DFT results

| crystal | system | theory | remark | core-level C 1s binding-energy shift (relative to the same atom without the defect) [eV] |
|---|---|---|---|---|
| SiO2 film on (11-20)-oriented 4H-SiC | C atom (bonded to 3 Si at 1.77 to 1.78 Å; 2.1 Å from the defect's centre; 5.1 Å into the 4H-SiC from the interface) at a Si vacancy (charge -3; spin moment 1 μB; 6.8 Å into the 4H-SiC from the interface) in a stack | HSE06 ΔSCF | atoms' shifts narrowly missed their lab check; one small model of the interface; the mean of any spin-split line | -3.13 |